First-principles data

Al in place of Hf paired with a vacancy of O at the 180° domain wall on (010) in polar orthorhombic (Pca21) HfO2, with the tetragonal pattern reversed and the polar layers in register, which is locally Pbca, charge +1, defect at (0, 0, 0) and (-0.25, -0.25, 0.25) of the non-polar parent's cell, 3-fold O site, one defect per 53 Å² of wall
functional: r2SCAN on r2SCAN+rVV10 geometries
remark: not checked against measurements; the wall slides freely from some places; uncorrected for its images' field, which can attract the wall
domain-wall binding energy of the defect (positive = bound): -0.026 eV

proton bound to O at the 180° domain wall on (100) in tetragonal PbTiO3, strained to match SrTiO3 in a and b, defect carrying charge +1 at (0.5, 0, 0.5) in units of the non-polar parent's lattice vectors, sheet density of one defect per 65 Å² of wall
functional: r2SCAN on r2SCAN+rVV10 geometries
remark: not checked against measurements; uncorrected for its images' field, which can attract the wall
domain-wall binding energy of the defect (positive = bound): 0.240 eV
absolute energy difference between the two domains: 0.001 eV